First-principles data

CsRb2ReO4 (space group I-42m, #121)
functional: DFT-HSE06
computed lowest direct bandgap: 3.240 eV

Al2Ga2S5Se (space group C2), +1.5% biaxial strain in the (001) plane, other dimensions held
functional: DFT-HSE06
computed lowest direct bandgap: 2.125 eV
hole effective mass (harmonic mean over directions): 0.636 m0
average in-plane stress (tensile positive): 3.453 GPa

ordered Ge0.25Si0.75O2 (space group Cmmm, #65)
functional: DD-PBE0
computed lowest direct bandgap: 6.975 eV

InGa5BP7 (space group R3m)
functional: GW (G₀W₀@HSE06)
computed lowest direct bandgap: 0.997 eV

CaHfSe3 (space group Amm2, #38)
functional: SCAN0
computed lowest direct bandgap: 2.256 eV
median optical transition energy E_med: 5.152 eV

Rb2WClI2Br3 (space group Fmm2, #42)
functional: DFT-HSE06
remark: doubtful
computed lowest direct bandgap: 0.277 eV

Li4HF3 (space group Pm-3m), +1.5% uniaxial strain along [111]
functional: DFT-HSE06
computed lowest direct bandgap: 8.552 eV
strain energy Es: 0.583 meV/atom
uniaxial stress (+ tensile, − compressive): 2.084 GPa

Sr2CoTaO6 (space group Fm-3m, #225)
functional: DFT-HSE06
computed lowest direct bandgap: 3.756 eV
median optical transition energy E_med: 9.004 eV

C2I4O2Pt2 (space group C2/c)
functional: DD-r2SCANH
computed lowest direct bandgap: 3.226 eV

InGeS3 (space group P-31m, #162)
functional: HSE06+D3(BJ)
computed lowest direct bandgap: 2.820 eV

Al3B3N3SbP2 (space group P31m), +0.75% biaxial strain in the (0001) plane
functional: TASK
computed lowest direct bandgap: 1.356 eV

C2H6Cl5TaTe (space group Cmc2_1, #36), at p = 4 GPa
functional: HLE17
computed lowest direct bandgap: 1.581 eV